Calculated properties

* Ga₂Al₄Se₉ (Pmmm): a learned potential, on a structure that the potential relaxed and DFT didn't volume by a learned potential, on a structure that it relaxed and DFT didn't 39.36 Å³ per atom, formation energy by a learned potential, on a structure that it relaxed and DFT didn't -0.804 eV per atom, energy above rivals by a learned potential, on a structure that it relaxed and DFT didn't 154 meV per atom
* HgIn₂O₂IBr₂ (P-1): a learned potential, on a structure that the potential relaxed and DFT didn't volume by a learned potential, on a structure that it relaxed and DFT didn't 27.85 Å³ per atom, formation energy by a learned potential, on a structure that it relaxed and DFT didn't -1.171 eV per atom, energy above rivals by a learned potential, on a structure that it relaxed and DFT didn't 39 meV per atom
* TaNi₂Te (Pmmn): a learned potential, on a structure that the potential relaxed and DFT didn't volume by a learned potential, on a structure that it relaxed and DFT didn't 17.99 Å³ per atom, formation energy by a learned potential, on a structure that it relaxed and DFT didn't -0.239 eV per atom, energy above rivals by a learned potential, on a structure that it relaxed and DFT didn't 157 meV per atom
* TaMoCN (Pmm2): a learned potential, on a structure that the potential relaxed and DFT didn't volume by a learned potential, on a structure that it relaxed and DFT didn't 10.48 Å³ per atom, formation energy by a learned potential, on a structure that it relaxed and DFT didn't -0.697 eV per atom, energy above rivals by a learned potential, on a structure that it relaxed and DFT didn't 27 meV per atom
* Lu₂IrB₂ (P4/mbm): a learned potential, on a structure that the potential relaxed and DFT didn't volume by a learned potential, on a structure that it relaxed and DFT didn't 14.10 Å³ per atom, formation energy by a learned potential, on a structure that it relaxed and DFT didn't -0.672 eV per atom, energy above rivals by a learned potential, on a structure that it relaxed and DFT didn't 168 meV per atom
* ScFe₄CoSi₄ (R3m): a learned potential, on a structure that the potential relaxed and DFT didn't volume by a learned potential, on a structure that it relaxed and DFT didn't 11.13 Å³ per atom, formation energy by a learned potential, on a structure that it relaxed and DFT didn't -0.397 eV per atom, energy above rivals by a learned potential, on a structure that it relaxed and DFT didn't 105 meV per atom
* Pr₂BeNiO₆ (R-3): a learned potential, on a structure that the potential relaxed and DFT didn't volume by a learned potential, on a structure that it relaxed and DFT didn't 10.03 Å³ per atom, formation energy by a learned potential, on a structure that it relaxed and DFT didn't -2.719 eV per atom, energy above rivals by a learned potential, on a structure that it relaxed and DFT didn't 110 meV per atom
* TbMgB₄ (Cmmm): a learned potential, on a structure that the potential relaxed and DFT didn't volume by a learned potential, on a structure that it relaxed and DFT didn't 10.75 Å³ per atom, formation energy by a learned potential, on a structure that it relaxed and DFT didn't -0.433 eV per atom, energy above rivals by a learned potential, on a structure that it relaxed and DFT didn't 84 meV per atom